Calculated properties

compound & space group & method & result \\
\hline
Co$_4$MgIn$_3$ & P4/mmm & r²SCAN & computed band gap 0.00 eV \\
ZnSnCl6 & P3 & PBEsol & hole mass (harmonic mean over directions) 1.702 m_e; energy relative to the R-3 order 12.24 meV/atom \\